Simulation summary

When Ge$_3$Sb$_4$ [P6$_3$/m] is calculated with GGA-PBEsol, the mass per unit volume is 5.135 g/cm3, the nearest-neighbor distance averaged over all atoms is 2.705 Å, the a is 10.99 Å, the cell parameter along the c axis is 4.361 Å and the average distance from the Sb site to its 3 nearest neighbors is 2.718 Å.
When ThC$_{12}$ [Fm$\bar{3}$m] is calculated with r²SCAN, the mass per unit volume is 6.428 g/cm3, the nearest-neighbor distance averaged over all atoms is 1.576 Å, the a is 7.298 Å and the average distance from the C site to its 5 nearest neighbors is 1.768 Å.
When CeOTe [F$\bar{4}$3m] is calculated with DFT-LDA, the mass per unit volume is 6.640 g/cm3, the nearest-neighbor distance averaged over all atoms is 2.846 Å, the a is 6.572 Å and the average distance from the Te site to its 4 nearest neighbors is 2.846 Å.
We ran r2SCAN+rVV10 on Sn$_2$SiC [R3m] and found that its mass per unit volume is 5.796 g/cm3, its nearest-neighbor distance averaged over all atoms is 2.143 Å, its a is 3.628 Å, its cell parameter along the c axis is 20.93 Å and its average distance from the Sn site to its 3 nearest neighbors is 2.470 Å.
We ran GGA-PBEsol on CrMnPGe [P3m1] (remark: not the ground state) and found that its mass per unit volume is 7.085 g/cm3, its nearest-neighbor distance averaged over all atoms is 2.307 Å, its a is 2.933 Å, its cell parameter along the c axis is 6.621 Å and its average distance from the Ge site to its 6 nearest neighbors is 2.486 Å.
When alabandite (MnS) is calculated with GGA-PBE (remark: not the ground state), the mass per unit volume is 4.385 g/cm3, the nearest-neighbor distance averaged over all atoms is 2.544 Å, the a is 5.089 Å and the average distance from the Mn site to its 6 nearest neighbors is 2.544 Å. When it is measured, the density is 3.99 g/cm³ (α, pycnometry) and a = 5.223 Å (rock salt, 298 K, X-ray diffraction).
We ran GGA-PBE on AlGaNAs [P$\bar{6}$m2] and found that its mass per unit volume is 4.484 g/cm3, its nearest-neighbor distance averaged over all atoms is 2.227 Å, its a is 3.857 Å, its cell parameter along the c axis is 5.337 Å and its average distance from the As site to its 3 nearest neighbors is 2.227 Å.
We ran PBE+D3(BJ) on W2Sn2SSe7 [Pm] and found that its mass per unit volume is 6.599 g/cm3, its nearest-neighbor distance averaged over all atoms is 2.545 Å, its a is 5.586 Å, its unit-cell parameter b is 3.504 Å, its cell parameter along the c axis is 15.34 Å and its angle between the a and c axes of the conventional cell is 94.22 deg.
When Al$_4$N$_2$AsSb [P$\bar{4}$2m] is calculated with r²SCAN, the mass per unit volume is 4.163 g/cm3, the nearest-neighbor distance averaged over all atoms is 2.101 Å, the a is 4.784 Å, the cell parameter along the c axis is 5.796 Å and the average distance from the N site to its 4 nearest neighbors is 1.919 Å.
We ran GGA-PBEsol on Sn$_8$AuCo [C222] and found that its mass per unit volume is 8.642 g/cm3, its nearest-neighbor distance averaged over all atoms is 2.686 Å, its a is 6.409 Å, its unit-cell parameter b is 11.31 Å, its cell parameter along the c axis is 6.391 Å and its average distance from the Co site to its 8 nearest neighbors is 2.669 Å.
We ran GGA-PBE on Ta2SiGe [Pmmm] and found that its mass per unit volume is 11.68 g/cm3, its nearest-neighbor distance averaged over all atoms is 2.626 Å, its a is 3.561 Å, its unit-cell parameter b is 3.861 Å, its cell parameter along the c axis is 4.785 Å and its average distance from the Ta site to its 12 nearest neighbors is 2.894 Å.
When RbNbWO6 [Imma] is calculated with GGA-PBEsol, the mass per unit volume is 5.466 g/cm3, the nearest-neighbor distance averaged over all atoms is 2.047 Å, the a is 7.292 Å, the unit-cell parameter b is 7.350 Å, the cell parameter along the c axis is 10.39 Å and the average distance from the Rb site to its 18 nearest neighbors is 3.570 Å.
We ran GGA-PBEsol on Pt$_2$Pd$_4$Si$_3$ [Amm2] and found that its mass per unit volume is 11.79 g/cm3, its nearest-neighbor distance averaged over all atoms is 2.441 Å, its a is 3.548 Å, its unit-cell parameter b is 11.16 Å, its cell parameter along the c axis is 6.404 Å and its average distance from the Pt site to its 4 nearest neighbors is 2.423 Å.
We ran GGA-PBEsol on Al$_2$SiO$_5$ [Cmcm] and found that its mass per unit volume is 3.616 g/cm3, its nearest-neighbor distance averaged over all atoms is 1.783 Å, its a is 3.550 Å, its unit-cell parameter b is 9.214 Å, its cell parameter along the c axis is 9.099 Å and its d$_{min}$(Al–any atom) is 1.815 Å. Experiment gives Al2SiO5 (andalusite, Pnnm) a density of 3.15 g/cm³ (specific gravity of mineral).
We ran rev-vdW-DF2 on NiBr$_2$ [P$\bar{3}$m1] and found that its mass per unit volume is 5.215 g/cm3, its nearest-neighbor distance averaged over all atoms is 2.534 Å, its a is 3.650 Å, its cell parameter along the c axis is 6.029 Å and its average distance from the Ni site to its 6 nearest neighbors is 2.534 Å. Measurements on NiBr2 (trigonal, R-3m) find a density of 5.098 g/cm³.
When In [I4/mmm] is calculated with GGA-PBE, the mass per unit volume is 6.931 g/cm3, the nearest-neighbor distance averaged over all atoms is 3.356 Å, the a is 3.462 Å, the cell parameter along the c axis is 4.591 Å and the d$_{min}$(In–any atom) is 3.356 Å. In experiments on it, the density is 7.3 g/cm³ (distorted fcc) and a = 3.25, c = 4.95 Å (A6, body-centred tetragonal cell).